[EAM (force field)] Fe-Co-Pt-Ni compound Fe3Co3Pt2Ni2 (space group #6) (remark: doubtful: it relaxed to a cell whose proportions differ from the given one's by over 8%; without LO-TO splitting): highest-frequency Γ mode without LO–TO splitting = 318 1/cm
[HSE] Y4SbTe3S (space group #8): D(E) averaged from about 0.2 eV below to about 0.2 eV above EF = 0.221 states/eV per atom
[GGA-PBEsol] HgAg2GeSeTe3 (space group #39), Cm-ordered, unlike-pair fraction 42%: average volume per atom = 30 Å3/atom
[r²SCAN] Mg-Sc-Fe compound MgSc2Fe (space group #123), biaxial ε∥ = +1%, (001) plane: a = 3.184 angstrom, cell length c = 7.679 angstrom, theoretical density = 3.628 g cm⁻³, average nearest-neighbor distance = 2.814 angstrom, distance from scandium to the closest atom in its first coordination shell = 2.690 angstrom, longest Sc–neighbour distance in the first coordination sphere = 3.267 angstrom
[r2SCAN+SOC] Sc-Ag-Cu compound Sc2AgCu2 (space group #139) (remark: doubtful: it includes the strain energy of another functional's geometry): formation energy from the elements = -0.2 eV atom⁻¹
[GGA-PBEsol] Cs2TeO4 (space group I4/mmm): elastic-constant Debye temperature TD = 280.7 K
[PET-MAD-S 1.6 (machine-learned potential)] stannite-type SnHgCu2S4: average volume per atom = 21 Å3/atom
[HSEsol] copper gold aluminum selenide CuAuAl2Se4 (space group #82): calculated E_gap = 1.7 eV
[GGA-PBEsol] ordered Hf0.5Ti0.5Au (space group #12), +1.2% strain applied along the [100] axis: average volume per atom = 18 Å3/atom
[LDA] rubidium oxide Rb2O (space group #225), at the lattice parameters of K2O: Poisson's ratio (Hill) = 0.368, polycrystalline P-wave velocity = 4.424 km/s, S-wave velocity of the polycrystalline material = 2.020 km/s, elastic-constant Debye temperature TD = 250.7 K
[r2SCAN+rVV10] PbSi2C2 (space group #160): average volume per atom = 15 Å3/atom
[SevenNet-l3i5 (machine-learned potential)] Zr5C4O (space group #166): bulk elastic modulus = 216 GPa
[HSE06@PBE] BaSrNH (space group Cm), -2% biaxial strain in the (010) plane: calculated E_gap = 2.9 eV
[GGA-PBEsol] Nb-W-Cu-Al compound NbWCu2Al4 (space group #21), C222 site ordering: D(E) averaged from about 0.4 eV below to about 0.4 eV above EF = 0.601 states/eV per atom, ω_max(Γ) of the simulation cell = 422.9 1/cm, total energy with respect to the C2-ordered phase = 1.444 meV per atom
[mBEEF] Ga2SiGeO6 (space group P31m), at 9 GPa: harmonic mean of the directional hole effective masses = 0.974 m_0
[PET-MAD-S 1.6 (machine-learned potential)] cesium palladium fluoride Cs2PdF6 (space group #225), at the lattice parameters of Fr2PdF6: arithmetic mean of the Voigt and Reuss shear moduli = 17.63 GPa, VRH Young's modulus = 39.83 GPa, elastic stiffness coefficient c11 = 41.64 GPa, elastic stiffness coefficient c12 = 6.04 GPa, elastic stiffness coefficient c44 = 17.52 GPa, Poisson's ratio (Hill) = 0.129
[rSCAN] Ir-Co-Pb compound IrCoPb2 (space group #123): D(E) averaged from about 0.2 eV below to about 0.2 eV above EF = 0.558 states/eV per atom, mean carrier speed at the Fermi energy = 4.578 10⁵ m/s, spin polarization around the Fermi energy = -21.23 %, maximum spin magnetic moment on a single atom = 1.686 μ_B
[LDA] NbIr4Al (space group F-43m): calculated E_gap = 0.0 eV
[PET-OMat-S (machine-learned potential)] Ta-V-Ni-Mg compound TaV2Ni6Mg3 (space group #65): formation energy from the elements = -0.2 eV atom⁻¹
[rev-vdW-DF2] Sb4SSe3Te2 (space group #160), biaxial ε∥ = -2%, (0001) plane (remark: doubtful): CBM effective mass = 0.18 m_0
[GGA-PBEsol] Hf-V-Fe compound Hf3VFe8 (space group #160) (remark: doubtful): total magnetic moment per atom = 0.9 Bohr magnetons per atom
[r²SCAN] Hf-Ag compound HfAg (space group #129), sheared by +0.75% between the [100] and [001] axes: optical reflectivity at a wavelength of 589 nm = 55.15 %, refractive index at a wavelength of 589 nm = 3.826, 589 nm extinction coefficient = 3.291, refractive index at a wavelength of 193 nm = 1.776, 193 nm extinction coefficient = 1.788
[MACE-MPA-0 (machine-learned potential)] Hf-V-W compound Hf2VW3 (space group #123): formation energy from the elements = 0.1 eV atom⁻¹
[MACE-MPA-0+D3(BJ) (machine-learned potential)] calcium magnesium gold phosphide Ca3Mg2Au2P4 (space group #164): elastic stiffness coefficient c44 = 41.70 GPa, Poisson's ratio (Hill) = 0.290, polycrystalline P-wave velocity = 5.161 km/s, S-wave velocity of the polycrystalline material = 2.807 km/s, elastic-constant Debye temperature TD = 341.6 K
[PET-OMat-S (machine-learned potential)] cesium mercury thallium telluride CsHg2TlTe4 (space group #23): frequency of the lowest Γ-point optical mode (negative values denote imaginary frequencies) = 16.19 1/cm
[r2SCAN50] CdCu2SiSe2Te2 (space group #42), biaxial ε∥ = -0.75%, (100) plane: calculated E_gap = 3.5 eV
[SevenNet-l3i5 (machine-learned potential)] hafnium manganese telluride Hf2MnTe4 (space group #12): frequency of the lowest Γ-point optical mode (negative values denote imaginary frequencies) = 44.62 1/cm
[r²SCAN] MoZrSi2C4 (space group #156): D(E) averaged from about 0.4 eV below to about 0.4 eV above EF = 0.300 states/eV per atom
[rev-vdW-DF2] Ga4SeS3 (space group C2/m), C2/m order with 50% unlike pairs: CBM effective mass = 0.17 m_0
[r2SCAN+rVV10] C11H12FIN4O3 (space group #1), pressure: 2 GPa: harmonic mean of the directional hole effective masses = 1.893 m_0
[rev-vdW-DF2] Rb2TlGaCl6 (space group P4/mmm): formation energy from the elements = -1.5 eV atom⁻¹
[SG4] SbSeCl (space group #5): calculated E_gap = 0.2 eV